Cd1 O4 Sc2 (Fd-3m, #227) by r2SCAN (remark: without LO-TO splitting) → highest optical phonon frequency at Γ 639 cm⁻¹
Fe8 Zn1 (I4/mmm, #139) by r2SCAN → average volume per atom 11.9 Å3/atom
wolframite-type ScTaO4 (P2/c), carriers: electrons by HSE06 → smallest HSE06 direct gap between the first and second conduction bands near the band edge (up to 5 eV) 0.01 eV
B1 Co2 Fe2 Sm1 (Cmm2, #35) by r2SCAN (remark: 4f moments left out) → total magnetic moment per atom 0.00 Bohr magnetons per atom; vs experimental value: B1 Co2 Fe2 Sm1 (P6/mmm): saturation moment per atom = 1 μB
ordered MoSe0.5S1.5 (P2_1/m, #11) by evGW0 from r²SCAN → minimum direct band gap (evGW0) 1.84 eV
Hg1 Te2 Y3(0 1 0) surface (Immm, #71) by r²SCAN+rVV10 → work function 3.56 eV
Ba2 Cu3 O5 (Cmmm, #65) by r²SCAN+U → density ρ 6.04 g/cc, energy above the convex hull of competing phases 31 meV atom⁻¹
Dy2O2Te (dysprosium oxytelluride) (I4/mmm, #139) by HSE06 → total (electronic + ionic) dielectric constant 22.7
Al1 Tc2(1 0 7) surface (I4/mmm, #139) by r2SCAN → work function 4.08 eV
Cu2 In1 Pa1 (Fm-3m, #225) by phonons alone in PBEsol, at 300 K, with spin-orbit coupling → electron-phonon resistivity at room temperature (SOC included) 19.45 uOhm cm, electron mean free path λ at room temperature (with SOC) 7.6 nm
Al2Ge2O7 (C2/c) by harmonic phonons in HSE06 (as a correction to r²SCAN's) → first moment of the normalized HSE06 phonon DOS 465 cm⁻¹, HSE06 zero-point energy 86.5 meV atom⁻¹, phonon ω_min over cell-doubling q (HSE06, < 0 if imaginary) 70 cm⁻¹, maximum phonon frequency (HSE06) 1045 cm⁻¹, HSE06-calculated single-axis √⟨u²⟩ of O at T = 0 K 0.0559 Å, HSE06 mean force constant of O 324 N/m
Ge2 Hg3 K2 Se8 (Aea2, #41) by HSE06, on the structure from r²SCAN, of the electrons alone, at long wavelengths → n_HSE06 2.358, HSE06-calculated refractive-index anisotropy Δn 0.246
ordered FeGa0.25Al0.75 (Pmmm, #47) by r2SCAN → maximum local moment m_max 2.51 μ_B, magnetization 0.00 T, Fermi-level spin polarization magnitude 0.00 %
tetradymite (Bi2Te2S) by r²SCAN+rVV10 → frequency of the lowest Γ-point optical mode 36 cm⁻¹, frequency of the highest optical mode at the Γ point (LO–TO splitting included) 228 cm⁻¹, out-of-plane static relative permittivity ε_r 16.41
SrRh3As2 (Imma), start: r²SCAN by G0W0 from r²SCAN → G0W0 quasiparticle lifetime of electrons 2 eV above the Fermi level 6.2 fs, G0W0 electron inelastic scattering length at 2 eV 1.87 nm, τ_h at 2 eV (G₀W₀) 5.7 fs, hole λ_inel (2 eV, G₀W₀) 0.9 nm, G0W0 electron inelastic scattering length at 5 eV 1.1 nm
CdI2-type germanium disulfide by a thermal average over PBEsol's bands (fitted to HSE06's) → HSE06 conductivity effective mass of electrons 0.393 m_0
Co1 Ni1 Si4 (P4/mmm, #123) by r2SCAN → total magnetic moment per atom 0.00 Bohr magnetons per atom
CaAs2O6 (P-31m), temperature: 1600 by PET-MAD, by classical dynamics → average coefficient of linear thermal expansion between 300 K and 1600 K from MD simulations using a universal machine-learning potential 10.5 ppm/K
Cd1 Cu2 Se3 Sn1 Te1 (Cm, #8) by HSE06 → calculated lowest direct bandgap 0.64 eV, calculated E_g (with SOC) 0.54 eV, density ρ 5.73 g/cc, energy above the convex hull of competing phases 10 meV atom⁻¹
S6 Sc1 Y3 (R-3, #148) by r²SCAN+rVV10 → density ρ 3.44 g/cc, energy above the convex hull of competing phases 32 meV atom⁻¹, cohesion energy 5.92 eV/atom
Ge3 O8 Sr2 (C2/m, #12) by an optimally tuned hybrid (PBE-based, with a spin-orbit correction) → min. direct gap minus E_g (optimally tuned hybrid DFT) 0.33 eV
Ta3Al (Pm-3n), (221) surface by r2SCAN → work function 3.98 eV
NaCl-type thorium mononitride by Eliashberg theory (on r²SCAN's linear response, with PBEsol's spin-orbit correction) → coherence length ξ of the defect-free superconductor 67 nm, λ_ep⟨(ħω)²⟩ in r²SCAN, including any correction for spin–orbit coupling 567 meV², r2SCAN logarithmically averaged phonon energy ħω_log, with the spin-orbit coupling correction if any 20.6 meV
NaCl-type lanthanum monoselenide by r2SCAN → phonon-limited resistivity at room temperature along the most conductive direction (r2SCAN) 22.10 uOhm cm, resistivity anisotropy ρ_max/ρ_min (r2SCAN) 1.00, ρ_ph(77 K) from Ziman's formula with r2SCAN 4.44 uOhm cm, r2SCAN relative temperature coefficient of the electron-phonon resistivity, d(ln ρ)/dT, at room temperature 0.346 % per K, τ_Drude (300 K, r2SCAN) 7.4 fs, Drude plasma frequency calculated with r2SCAN 5.46 eV